With r²SCAN, we obtain for NiFeTi₃Mo₁₇S₃₉ (space group P1, no. 1) (remark: the magnetic order is undecided) a largest atomic moment of 3.27 μB, a magnetisation of 0.05 T, a size of the spin polarisation at Fermi level of 20 % and a lead of parallel spins over the best other order of 0.0 meV per magnetic atom.
Calculations on KBaBi(BO₃)₂ (space group C2/m, no. 12) with r2SCAN+rVV10 yield a density-of-states mass of the electrons of 1.24 mₑ, a density-of-states mass of the holes of 3.26 mₑ, an electrons' least distance to the next band, among the states near their edge of 0.55 eV, an electron mass in the lightest direction of 0.54 mₑ, an electron mass in the heaviest direction of 1.49 mₑ and a distance from the electrons' edge to the other spin's of 0.00 eV.